Simulation summary

Task: estimate the r2SCAN result for the Si-terminated fluorite CoSi2(111)/Cl/Si-terminated fluorite CoSi2(111) junction with 8.2 Cl atoms/nm² (bottom layer named first, in-plane close-packed rows parallel, upper lead aligned with lower lead) (remark: an idealized interface; a lead's crystal is distorted beside the interface; a lower structure may exist).
Answer: mean Bader charge of the interlayer's Cl atoms -0.77 e, shortest Cl-Si distance 2.06 Å and shortest Cl-Co distance 3.73 Å

Task: estimate the r2SCAN result for interstitial H in amorphous In-Ti-O with an In/Ti atomic ratio of 5/1 (average over samples, Fermi energy at the conduction band bottom, with respect to ½H2) (remark: a learned potential made the glass; the activation energy is too high, to judge by measurements on In-Ga-Zn oxides).
Answer: lowest formation energy plus long-range migration barrier (charge +1) 0.14 eV

Q: What does HSE06 on r²SCAN+rVV10 geometries give for wurtzite-type GaN with neodymium substituted on 25% of the cation sites (unstressed, one Ga36Nd12N48 SQS, uniform polarity inversion across the flat-layer hexagonal state) (remark: not checked against measurements)?
A: The switching barrier is 360.3 meV per formula unit.

Task: estimate the harmonic transition-state theory on RPBE//rev-vdW-DF2 result for the reaction TiCpCl3* → TiCpCl2* + Cl* on Si-terminated C54-TiSi2(111) precovered with 17.6 Ti per nm² (simulation cell of 1.36 nm² in the surface plane) (remark: may be too fast, as any rise to the separated fragments isn't counted).
Answer: log10 of the reaction probability per collision from the gas (300 °C) 0.0

Q: What does r²SCAN+rVV10 give for a single Sb adatom on monolayer MoSe2 (unreacted with the surface) (remark: this method missed its lab check)?
A: The binding energy against the free atom (positive if bound) is 0.27 eV.

Task: estimate the HSE06 result for HfO2:(Sr,W) in the polar Pca2₁ phase, on 6.25% and 6.25% of cation sites respectively (fully relaxed, single Hf28Sr2W2O64 SQS) (remark: not checked against measurements).
Answer: theoretical band gap (counting any defect levels) 4.10 eV

Task: estimate the LC-ωPBE-D3(BJ)/SMD//B3LYP-D4 result for Al–N bond breaking in Al(NH2)2(NH3)-NHAl(NH2)2(NH3) (AlN model cluster) by H2O2(aq) with its O–O bond retained (plus 3 explicit H2O, etchant conc. 1 M, route beginning with attachment of the incoming group to the metal) (remark: this method missed its lab check; the change with temperature is unreliable; the metal has fewer neighbors than in many solids, so may react far more easily than its film; the metal may hold too few waters; ωB97M-V's barriers on metals are below measured ones; forms with a further bridge, which can be much lower, were left out).
Answer: log10 of the Eyring rate per bond in s⁻¹ (80 °C, 1 mol/L of etchant) 4.6

Task: estimate the transition-state theory on RPBE with rev-vdW-DF2's prefactor result for an individual Cl atom on an uncovered RuAl(110) substrate (remark: the same calculation in r2SCAN+rVV10 missed its lab check on barriers).
Answer: rate per path of hopping in the easiest direction (25 °C) 1.2e+09 s⁻¹, rate per path of hopping in the easiest direction (100 °C) 5.6e+09 s⁻¹, rate per path of hopping in the easiest direction (250 °C) 3.3e+10 s⁻¹ and rate per path of hopping in the easiest direction (400 °C) 9e+10 s⁻¹

Task: estimate the BEEF-vdW + harmonic transition-state theory on rescaled rev-vdW-DF2 geometries and vibrations result for inward diffusion of F at the Ru/Si-terminated CsCl-type RuSi(110) surface (the most weakly bound atom of an adsorbed layer of 9.6 F atoms/nm² (7 per cell), with the others left on the surface, from its most stable site on the surface to that up to 2.15 Å deep) (remark: not checked against measurements; metastable, as a structure with another adatom moved lies lower; the saddle leads to a state with a displaced host atom).
Answer: log10 of the rate constant in s⁻¹ (200 °C) -29.2, log10 of the rate constant in s⁻¹ (300 °C) -21.9 and log10 of the rate constant in s⁻¹ (400 °C) -16.8

Q: What does RPBE//r²SCAN+rVV10 give for the etch step (*Si)2(*SiI)SiI + Br(g) → (*Si)2SiIBr + *SiI• (Br• breaking the Si-Si dimer bond) on Si(100)-(2×1) surface with every surface dimer terminated by one I per atom (lateral cell area of 1.18 nm²) (remark: r2SCAN+rVV10 missed its lab check on barriers; includes the strain of a crowded layer; semilocal DFT tends to lower or remove radicals' barriers; without the halogen atom's spin-orbit coupling)?
A: The transition-state energy (relative to the separated reactants) is 1.03 eV.

Q: What does ωB97X-D3(BJ) give for the transition state of the gas-phase abstraction Rh(C2H4)2(acac) + Br → Rh(CH3C(O)CHC(CH2)O)(C2H4)2 + HBr (doublet path; acac: acetylacetonate)?
A: The magnitude of the imaginary frequency is 666 cm-1, the total Hirshfeld charge on the first reactant's atoms is 0.18 e and the net spin population on the first reactant's atoms is 0.72.

Q: What does HSE06 on r²SCAN geometries give for an O atom (bonded to 3 In and 1 Zn; 3.60 Å from the defect) at interstitial H (charge -1; as H on metal; nearest metals Zn at 1.7 Å, In at 1.9 Å, Zn at 2.8 Å, Zn at 3.0 Å and Zn at 3.4 Å) in amorphous indium-zinc oxide (2:1 In:Zn) (remark: such values missed their lab check; a learned potential made the glass; usually not the lowest form at this charge; includes a lasting rearrangement of the glass)?
A: The quadrupole coupling C_Q of ¹⁷O is 3.21 MHz.

Q: What does PBEsol on HSE06 geometries give for Hf on Ga's site next to Li on Ga's site in β-Ga2O3 (C2/m) (charge 0, spin 1/2, on the Ga site with 6 O at a mean 2.00 Å and the Ga site with 6 O at a mean 2.00 Å, about C1 symmetry, nucleus: Ga with 6 O at 1.93 to 2.06 Å, 2.06 Å from the atom with the most spin) (remark: the isotropic part lacks core polarization)?
A: The isotropic ⁶⁹Ga hyperfine coupling a is -46.5 MHz and the axial ⁶⁹Ga hyperfine coupling b (A∥ = a + 2b) is -0.54 MHz.

Task: estimate the r2SCAN result for an In atom (bonded to 5 O; 3.97 Å from the defect) at interstitial H (charge -1; as a hydroxyl; nearest metals Ga at 2.4 Å, In at 2.8 Å, In at 3.0 Å, In at 3.2 Å and Ga at 3.2 Å) in amorphous InGaZnO_x (In/Ga/Zn molar ratio 3/2/1) (remark: not checked against measurements; a learned potential made the glass; it may ionize in a larger cell; metals trap two of the electrons, and in HSE06 such forms are almost never as stable as charge +1; includes a lasting rearrangement of the glass; without the cell's charged background, about 0.2 eV higher per unit of positive charge; with the core hole its sign may differ).
Answer: initial-state In 1s binding-energy shift (relative to its element's mean in the defect-free film) 0.02 eV and initial-state In 1s binding-energy shift (relative to the same atom without the defect) -0.04 eV

Task: estimate the r²SCAN+rVV10 result for an unsupported ultrathin film of rutile-phase TiO2 (P42/mnm) consisting of 6 cation planes parallel to (110) (2×1 cell, bare, 1 Al_Ti + 1 H_i per 38 Å² cell, dopants in the second cation layer) (remark: not checked against measurements).
Answer: mean change on doping in the bond vectors of cation layer 1 (counted from the face near the dopants) 0.04 Å, mean change on doping in the bond vectors of cation layer 2 (counted from the face near the dopants) 0.15 Å, mean change on doping in the bond vectors of cation layer 3 (counted from the face near the dopants) 0.08 Å, mean change on doping in the bond vectors of cation layer 4 (counted from the face near the dopants) 0.03 Å, mean change on doping in the bond vectors of cation layer 5 (counted from the face near the dopants) 0.01 Å and mean change on doping in the bond vectors of cation layer 6 (counted from the face near the dopants) 0.01 Å

Task: estimate the r2SCAN result for a Ga atom (bonded to 4 O; 2.33 Å from the defect) at an O vacancy holding two H (charge +2; as one H on metal and a hydroxyl; the missing O was bonded to 1 In and 2 Ga; nearest metals Ga at 1.9 Å, In at 1.9 Å, Ga at 3.1 Å, Ga at 3.2 Å and Ga at 3.6 Å) in amorphous InGaZnO_x (In/Ga/Zn molar ratio 2/3/1) (remark: such values missed their lab check; a learned potential made the glass; includes a lasting rearrangement of the glass).
Answer: quadrupole coupling C_Q of ⁷¹Ga 18.1 MHz and field-gradient asymmetry η 0.43